First-principles data

C$_{10}$H$_{10}$ClNO$_{4}$ in No. 11; r²SCAN+rVV10; computed band gap: 3.2 eV
Ba$_{3}$In$_{2}$Pd in No. 15; DFT (r2SCAN); computed band gap: 0.0 eV
Cl$_{3}$GaIn$_{2}$ in No. 2; hybrid DFT (HSE06); computed band gap: 1.6 eV
LaNa$_{2}$O$_{6}$Pu in No. 14; hybrid DFT (HSE06); computed band gap: 3.3 eV
ordered Rb0.5Li0.5BH4 in Cmc2_1; hybrid DFT (HSE06); computed band gap: 7.1 eV
Ba$_{2}$Cr$_{2}$O$_{13}$Ti$_{4}$ in No. 12; hybrid DFT (HSE06); computed band gap: 3.6 eV
Mg3FeO4 in Fmmm; hybrid DFT (HSE06); computed band gap: 3.3 eV
AcK$_{2}$NdTe$_{4}$ in No. 10; hybrid DFT (HSE06) (remark: 4f levels left out); computed band gap: 2.1 eV
GaPtTi$_{6}$ in No. 200; DFT (r2SCAN); computed band gap: 0.0 eV
NiRh2Pd in P4/mmm; hybrid DFT (HSE06); computed band gap: 0.0 eV
AsPrS in No. 62; hybrid DFT (HSE06) (remark: 4f levels left out); computed band gap: 0.0 eV
AsIF8 in C2/c; r²SCAN+rVV10; computed band gap: 3.2 eV
Ni$_{3}$Pd$_{3}$Pt in No. 148; hybrid DFT (HSE06); computed band gap: 0.0 eV
K3LiNp2Te6 in C2/m; hybrid DFT (HSE06); computed band gap: 1.6 eV
B$_{4}$NpO$_{12}$Sc$_{3}$ in No. 146; r²SCAN+U; computed band gap: 2.8 eV
As$_{3}$La$_{8}$PS$_{4}$ in No. 166; r²SCAN+rVV10; computed band gap: 0.0 eV
C$_{26}$H$_{30}$Cu$_{2}$N$_{4}$O$_{10}$ in No. 2; hybrid DFT (HSE06); computed band gap: 4.0 eV
RbLiNpSe3 in P21/m; hybrid DFT (HSE06); computed band gap: 2.1 eV
AgF$_{5}$Zr in No. 71; hybrid DFT (HSE06); computed band gap: 5.0 eV
Ba$_{2}$CoNbO$_{6}$ in No. 139; hybrid DFT (HSE06); computed band gap: 2.6 eV
GeMn$_{2}$Ni$_{5}$ in No. 55; DFT (r2SCAN); computed band gap: 0.0 eV
F$_{6}$Li$_{2}$MgV in No. 146; hybrid DFT (HSE06); computed band gap: 4.3 eV
Ag3HfCl8 in C222; hybrid DFT (HSE06); computed band gap: 0.0 eV
AsCoO$_{4}$ in No. 74; hybrid DFT (HSE06); computed band gap: 4.2 eV
RbClO2 in Cmcm; hybrid DFT (HSE06); computed band gap: 4.2 eV
Cu4MnCl6F in F-43m; hybrid DFT (HSE06); computed band gap: 0.0 eV
CoCrNaSe$_{3}$ in No. 11; hybrid DFT (HSE06); computed band gap: 0.8 eV
Br$_{2}$ClOTa in No. 12; hybrid DFT (HSE06); computed band gap: 3.5 eV
Cu$_{3}$MgSr$_{3}$ in No. 63; DFT (r2SCAN); computed band gap: 0.0 eV
Ba3AsP2 in P-62m; hybrid DFT (HSE06); computed band gap: 1.3 eV
Br$_{8}$Co$_{2}$In in No. 12; hybrid DFT (HSE06); computed band gap: 0.5 eV
La$_{2}$NSb in No. 62; r²SCAN+rVV10; computed band gap: 0.4 eV